iridium in place of an tungsten atom in amorphous W2N, mean across local environments, one per site
functional: DFT (r2SCAN)
remark: not checked against measurements; a learned potential made the glass; some hops differ from the host atom's; some hops end in hardly any well; sites were chosen for an easy hop of the host's atom
activation energy of the vacancy hop relative to W's own (barrier difference less binding): -0.01 eV

P on W's site in amorphous W2N, mean over sites
functional: RPBE on r2SCAN geometries
remark: not checked against measurements; a learned potential made the glass; some hops differ from the host atom's; some hops end in hardly any well; only 2 sites gave a value; sites were chosen for an easy hop of the host's atom
activation energy of the vacancy hop relative to W's own (barrier difference less binding): -1.30 eV

platinum in place of an tungsten atom in amorphous W2N, mean across local environments, one per site
functional: DFT (r2SCAN)
remark: not checked against measurements; a learned potential made the glass; some hops end in hardly any well; some hops differ from the host atom's; sites were chosen for an easy hop of the host's atom
activation energy of the vacancy hop relative to W's own (barrier difference less binding): -0.58 eV